Simulation summary

formula	space group	functional	average QTAIM charge of La [e]	average QTAIM charge of Ni [e]	average QTAIM charge of S [e]
La7Ni2S2	Imm2	r²SCAN	0.92	-1.70	-1.51